First-principles data

Calculations on ordered K₂.₅Li₂.₅Sb [#166] with r²SCAN yield a ΔEf of -0.4 eV per atom.
With r²SCAN+rVV10, we obtain for SbTe₃Tl₃ [#160] a V/N of 35 Å³/atom.
Calculations on HgO₃Ta [#162] with a calculation of effective masses (r²SCAN on HSE06's structure, without spin-orbit coupling) yield a r2SCAN-calculated average mh* of 0.72 m0, a m*_DOS,e of 2.58 m0, a minimum directional electron effective mass of 0.43 m0, a largest principal value of the conduction-band effective mass tensor of 2.53 m0, a splitting between the lowest and next conduction bands at the conduction band minimum of 1.53 eV and a hole density-of-states effective mass of 1.34 m0.
With r²SCAN, we obtain for RhTe₂ [#12] a phonon-limited resistivity along the most conductive direction at 300 K of 18.37 μΩ·cm, a maximum-to-minimum directional resistivity ratio of 6.05, a phonon-limited resistivity at 77 K from the Ziman formula (r2SCAN) of 4.64 μΩ·cm, a r2SCAN phonon-limited TCR at 300 K of 0.356 % per K, a Drude momentum relaxation time at T = 300 K calculated with r²SCAN of 32.9 fs and a r2SCAN plasma frequency of 2.33 eV.